DFT results

Calculations on interstitial C near the interface of SiO2 on Si3N4 (1.3 Å into the amorphous SiO2 from interface 2, bonded to 1 N + 1 O + 1 Si at charge +2, bonded to 1 O + 2 Si at charge -2) with HSE06 (remark: one site in one model; a metastable level; its depth differs with its charge; this method missed its lab check; includes rebonding) yield a vertical transition level relative to the a-Si₃N₄ valence band maximum, q = +2 → +1 of 2.15 eV, a lattice relaxation energy following the vertical +2 → +1 transition of 1.64 eV, a vertical transition level relative to the a-Si₃N₄ valence band maximum, q = +1 → +2 of -0.53 eV, a lattice relaxation energy following the vertical +1 → +2 transition of 1.03 eV and a configuration coordinate displacement ΔQ for the +2/+1 transition of 12.3 amu^½ Å.